{"compound": "nickel disilicide (NiSi₂)", "space_group": "No. 225", "system": "suspended 1.66 nm diameter [100]-oriented nanowire, 90 atoms per repeat, as Ni30Si60", "method": "r²SCAN", "average relaxation-induced bond strain with respect to the ideal as-cut geometry [%]": -0.7, "largest center-to-center distance between atoms across the nanowire [Å]": 16.0}
{"compound": "copper dialuminide (CuAl₂)", "space_group": "No. 140", "system": "suspended 0.6 nm diameter [100]-oriented nanowire, 12 atoms per repeat, as Al8Cu4", "method": "r²SCAN", "remark": "partly reconstructed from the ideal cut", "average relaxation-induced bond strain with respect to the ideal as-cut geometry [%]": -1.2, "largest center-to-center distance between atoms across the nanowire [Å]": 4.8}